Simulation summary

Nd3InC in Pm-3m by r2SCAN meta-GGA -> electrons per atom (filled shells, Nd 5d) 2.0, band centre from the Fermi level (filled shells, Nd 5d) -1.56 eV, electrons per atom (filled shells, In 5s) 1.2, band centre from the Fermi level (filled shells, In 5s) -4.95 eV, electrons per atom (filled shells, In 5p) 2.5, band centre from the Fermi level (filled shells, In 5p) -0.90 eV
MgAgAs-type LuNiSb by r2SCAN meta-GGA -> electrons per atom (filled shells, Lu 5d) 2.4, band centre from the valence band top (filled shells, Lu 5d) -3.08 eV, electrons per atom (filled shells, Lu 4f) 14, band centre from the valence band top (filled shells, Lu 4f) -4.91 eV, electrons per atom (filled shells, Ni 3d) 8.9, band centre from the valence band top (filled shells, Ni 3d) -2.06 eV
BaY4In5 in P4/mmm by r2SCAN meta-GGA -> electrons per atom (filled shells, Ba 5p) 5.9, band centre from the Fermi level (filled shells, Ba 5p) -14.20 eV, electrons per atom (filled shells, Y 4d) 2.1, band centre from the Fermi level (filled shells, Y 4d) -2.01 eV, electrons per atom (filled shells, In 5s) 1.3, band centre from the Fermi level (filled shells, In 5s) -5.67 eV
Sr2AgZn in P4/mmm by r2SCAN meta-GGA -> electrons per atom (filled shells, Ag 4d) 9.9, band centre from the Fermi level (filled shells, Ag 4d) -4.87 eV, electrons per atom (filled shells, Zn 3d) 10, band centre from the Fermi level (filled shells, Zn 3d) -7.19 eV
HgHF3 in P21/c by r2SCAN meta-GGA -> electrons per atom (filled shells, Hg 5d) 9.9, band centre from the valence band top (filled shells, Hg 5d) -3.45 eV, electrons per atom (filled shells, H 1s) 0.3, band centre from the valence band top (filled shells, H 1s) -6.41 eV, electrons per atom (filled shells, F 2p) 5.7, band centre from the valence band top (filled shells, F 2p) -2.48 eV
C22H14Br2F4N6O2Zn in C2 by r2SCAN+rVV10 -> electrons per atom (filled shells, N 2p) 3.5, band centre from the valence band top (filled shells, N 2p) -5.05 eV, electrons per atom (filled shells, H 1s) 0.6, band centre from the valence band top (filled shells, H 1s) -6.32 eV, electrons per atom (filled shells, Br 4p) 5.7, band centre from the valence band top (filled shells, Br 4p) -0.99 eV
Ba4LaMn3O12 in R-3m by r2SCAN+U -> electrons per atom (filled shells, Ba 5p) 5.9, band centre from the Fermi level (filled shells, Ba 5p) -10.80 eV, electrons per atom (filled shells, La 5d) 1.3, band centre from the Fermi level (filled shells, La 5d) -2.60 eV, electrons per atom (filled shells, La 4f) 0.3, band centre from the Fermi level (filled shells, La 4f) -1.61 eV
UCo3B2 in P6/mmm by r2SCAN meta-GGA -> electrons per atom (filled shells, U 6d) 3.1, band centre from the Fermi level (filled shells, U 6d) -3.83 eV, electrons per atom (filled shells, U 5f) 2.9, band centre from the Fermi level (filled shells, U 5f) -1.42 eV, electrons per atom (filled shells, Co 3d) 7.8, band centre from the Fermi level (filled shells, Co 3d) -2.52 eV
IrInSn3 in Pmma by r2SCAN meta-GGA -> electrons per atom (filled shells, Sn 5s) 1.4, band centre from the Fermi level (filled shells, Sn 5s) -7.62 eV, electrons per atom (filled shells, Sn 5p) 2.5, band centre from the Fermi level (filled shells, Sn 5p) -3.49 eV
Hf2Co3Si in P63/mmc by r2SCAN meta-GGA -> electrons per atom (filled shells, Hf 5d) 3.2, band centre from the Fermi level (filled shells, Hf 5d) -2.74 eV, electrons per atom (filled shells, Co 3d) 7.9, band centre from the Fermi level (filled shells, Co 3d) -1.87 eV, electrons per atom (filled shells, Si 3p) 3.1, band centre from the Fermi level (filled shells, Si 3p) -4.18 eV
Ba3InN in C2/m by r2SCAN+rVV10 -> electrons per atom (filled shells, N 2p) 4.7, band centre from the Fermi level (filled shells, N 2p) -1.75 eV
C7H4CoO2S in C2/c by r2SCAN+rVV10 -> electrons per atom (filled shells, Co 3d) 7.3, band centre from the valence band top (filled shells, Co 3d) -2.20 eV, electrons per atom (filled shells, H 1s) 0.7, band centre from the valence band top (filled shells, H 1s) -6.55 eV, electrons per atom (filled shells, C 2p) 2.6, band centre from the valence band top (filled shells, C 2p) -5.61 eV